B3LYP-D4/C-PCM gives the first transition state in the aqueous cleavage of the Ge-S bond of Ge(OH)3-SGeH3 (a cluster model of sulfur-passivated germanium) by HF with H3O⁺ (3 further explicit waters, etchant at 1 mol/L, its parts already together, associative path; at this point: Ge-F forms and H transfer) a Ge-S distance (bond to the leaving group) of 2.206 Å, a magnitude of the imaginary frequency of 179 cm-1, a Ge-F distance (forming bond) of 2.285 Å and an angle between the forming bond and the bond to the leaving group of 80 degrees.